{"formula": "Rb3ScNb2O8", "sg": "P-3m1", "xc": "r²SCAN shifted to the HSE06 gap", "index of refraction at 589 nm for light polarized perpendicular to the c-axis": 1.82, "index of refraction for c-polarized light (589 nm)": 1.88}
{"formula": "Sn2SbAs", "sg": "R3m", "xc": "r²SCAN+rVV10", "⟨q_Bader⟩(Sn) [e]": 0.54, "⟨q_Bader⟩(Sb) [e]": -0.36, "⟨q_Bader⟩(As) [e]": -0.72}